K3SiF7 (P4/mbm): calculated and measured properties

### Lattice constant c
| source | value | notes |
|---|---|---|
| r²SCAN | 5.521 Å | calculated |
| expt. | 5.564 Å | K3SiF7 type |

### Lattice constant a
| source | value | notes |
|---|---|---|
| r²SCAN | 7.61 Å | calculated |
| expt. | 7.74 Å | K3SiF7 type |